| Formula | System | Functional | Remark | Result |
|---|---|---|---|---|
| TiN(111), with a full layer of F in the places of the next N | reaction F* + HfCl4 → Cl* + HfFCl3, 0.93 nm² cell | r²SCAN+rVV10 | - | dTS(Hf–F) of the bond formed in the reaction 2.07 Å; dTS(Cl–Ti) of the bond formed in the reaction 3.02 Å; Hf–Cl separation at the saddle point for the bond that breaks 2.45 Å; smallest of the 3 scissile fluorine–titanium bond distances at the transition state 1.99 Å; longest fluorine–titanium distance in the transition state among the 3 such bonds broken in the reaction 3.26 Å; TS imaginary frequency (lower bound) 43 cm-1 |
| α-cristobalite SiO2 cut along the (101) plane and hydroxylated to 4.9 Q³ Si–OH groups per nm² | etch step (*O)3Hf(OH) + HF(g) → (*O)3HfF + H2O(g) (HF replacing OH; Hf in place of the reacting Si atom), supercell cross-section 1.63 nm² | r²SCAN+rVV10 | the saddle covers only a later part of the step | Hf-F distance at the transition state (a bond that the reaction forms) 1.93 Å; O-H distance at the transition state (a bond that the reaction forms) 0.97 Å; fluorine–hydrogen separation in the transition state for the bond that breaks 1.90 Å; hafnium–oxygen separation in the transition state for the bond that breaks 3.39 Å |
| amorphous HfO2 surface with an F coverage of 6.7 nm⁻² | etch step *HfF4 + *O + HF(g) + H2O(g) → *HfF4-F + *O-H + H2O(g) (HF splitting its H-F bond over HfF4 and O, with H2O as the proton's relay), Hf site, CN = 7, starting bonds (Å): O 1.96/2.03/2.03, F 2.16/2.18/2.25/2.43, cell 1.19 nm² | r²SCAN+rVV10 | one patch of a glass that a learned potential made; one site of one small amorphous model; the saddle covers only a later part of the step; the surface is metastable, as it has a lower form | r(Hf-F) at the TS, bond formed 1.97 Å; O-H distance at the transition state (a bond that the reaction forms, shorter of two) 1.00 Å; O-H distance at the transition state (a bond that the reaction forms, longer of two) 2.06 Å; interatomic F-H distance in the activated complex (bond cleaved by the reaction) 1.64 Å; interatomic O-H distance in the activated complex (bond cleaved by the reaction) 0.99 Å; lower limit of the imaginary vibrational frequency at the transition state 124 cm-1 |